Calculated properties

- AlGaO3 [Pm]: PBEsol V/N 9.7 Å³/atom
- HfZrTi2O8 [I-4]: PBE V/N 10.9 Å³/atom
- ScAgO2 [P63/mmc], neutral Ag-on-Sc antisite defect, 32-atom host supercell, chemical potentials taken from the elemental phases: MACE-MPA-0 (machine-learned potential) formation enthalpy 9.27 eV
- (110) LiRuIn2 surface [Fm-3m], 11.4 Å thick film: r2SCAN (remark: doubtful: it includes the strain energy of another functional's geometry) surface energy γ 1.01 J/m²
- Sn3Ge4Si5 [P3m1], Ga substituting for Ge (site 4 of 4), sublattice concentration 1/12: PBEsol calculated gap between the highest occupied and lowest unoccupied levels 0.000 eV
- (010) silicon dioxide surface [Cc], 8.7 Å thick film: LDA EA 5.24 eV [experimental value: SiO2 (amorphous): electron affinity 0.9 eV (300 K, approximate)]
- Sc5InN6 [C2/m], (100) surface, 9.5 Å film: PBEsol mean nearest-neighbor separation 2.123 Å, height difference between the highest and lowest nuclei in the film 8.028 Å, shortest interatomic distance 2.095 Å
- HfSnTe2S2 [P2/m]: r2SCAN+D3(BJ) E_f -0.87 eV/atom
- HfTaNbC3 [P-3m1], Zr substituting for Hf, sublattice concentration 1/6: PET-OMat-S (machine-learned potential) substitution energy 0.21 eV
- Ga3Al2Sb5 [Cm]: vdW-DF-C09 calculated widest DOS gap near the Fermi level EF 0.305 eV, calculated gap between the highest occupied and lowest unoccupied levels 0.305 eV [experimental value: Al0.4Ga0.6Sb (alloy, F-43m): band gap 1.16 eV (300 K, cast ingot, p-type 8.6e17 to 2.8e18 cm-3, optical)]
- MgGe3O4 [P21/m]: WC E_f -1.49 eV/atom
- PdNi [R-3m], (10-10) surface, 6.1 Å film: PBEsol work function φ 5.04 eV
- (100) GaAl3 surface [P21/m], 13.3 Å thick film: PBEsol (remark: doubtful: it includes the strain energy of another functional's geometry) surface energy γ 0.86 J/m²
- (11-20) KNaGe7 surface [P3m1], 6.3 Å thick film: LDA (remark: doubtful) near-Fermi-level density of states (DOS, window half-width ≈ 0.2 eV) 0.179 states/eV per atom
- Ga3AlO6 [Cm], neutral O monovacancy (site 5 of 6), 30-atom host supercell, chemical potentials taken from the elemental phases: PBEsol formation enthalpy 4.37 eV
- In2GaAl2N5 [R3m], C substituting for N (next to 3 Ga and 1 In), 1 in 15: LDA (remark: doubtful) net magnetic moment of the simulation cell (spin only) 0.011 μB, largest single-site spin moment (m_max) 0.003 μB
- CuSnO2, 2D form: PBE+D3 (remark: doubtful: it includes the strain energy of another functional's geometry) enthalpy of mixing from the two-dimensional end members SnO and CuO of the same structure type -6.311 meV/atom
- Cs4RbCa2As3 [I4/mmm]: RPBE directionally averaged hole effective mass (harmonic mean) 0.758 m_e
- TaNbSe8 [P422]: SevenNet-0 (machine-learned potential) V/N 23.5 Å³/atom
- K4ZnP2 [R-3m], neutral Zn vacancy, 28-atom cell: mBJ net magnetic moment of the simulation cell (spin only) 0.000 μB, largest single-site spin moment (m_max) 0.000 μB
- GeSi2N4 [P21/m], (010) surface, 5.9 Å film: PBEsol+D3 E_vac − E_VBM 6.11 eV
- AgTiGe [P-62m], (10-10) surface, 5.8 Å film: PBE surface energy γ 1.30 J/m²
- (001) NaCl-type cadmium sulphide surface, 16.2 Å thick film: PBE (remark: doubtful: it includes the strain energy of another functional's geometry) surface energy γ 0.18 J/m²
- SiS2O6 [P21/c]: PBE calculated VBM–CBM gap 5.21 eV